PbCdSSe (C2/m) | rVV10 (remark: doubtful: it includes the strain energy of another functional's geometry) | E_form: -0.60 eV/atom
ScCu4Ga (F-43m) | SCAN+rVV10 | E_form: -0.32 eV/atom
NaVI3 (P63/mmc) | MACE-MPA-0 (machine-learned potential) (remark: not the ground state) | E_form: -0.78 eV/atom
Ru2CoAl3 (P-3m1) | AM05 | E_form: -0.62 eV/atom
La2CuGa (Pmm2) | hybrid DFT (HSE06) (remark: doubtful: it includes the strain energy of another functional's geometry) | E_form: -0.35 eV/atom
BaSrGa4O8 (No. 162) | DFT (LDA) | E_form: -2.57 eV/atom
Li2PbGeS4 (I-42m) | mBEEF (remark: doubtful: it relaxed to a cell whose proportions differ from the given one's by over 8%) | E_form: -0.93 eV/atom
Pd3GeSi2 (No. 123) | DFT (r2SCAN) | E_form: -0.22 eV/atom
Rb2PoI6 (I4/m) | DFT (r2SCAN) | E_form: -1.12 eV/atom
InAl4AsSb4 (R3m) | vdW-DF3-opt1 (remark: doubtful: it includes the strain energy of another functional's geometry) | E_form: -0.20 eV/atom
BaGaBi (No. 156) | DFT (r2SCAN) | E_form: -0.74 eV/atom
W2Ru2CN (No. 6) | DFT (r2SCAN) | E_form: 0.12 eV/atom
Cs2AlH5 (No. 123) | PBEsol+D3(BJ) | E_form: -0.32 eV/atom
RbVN2 (No. 227) | PET-OMAD-S (machine-learned potential) | E_form: -0.89 eV/atom
Sn2Ge3SeTe4 (No. 44) | DFT (PBEsol) | E_form: -0.17 eV/atom
BaZnOPo (P63mc) | r2SCAN+rVV10 | E_form: -1.72 eV/atom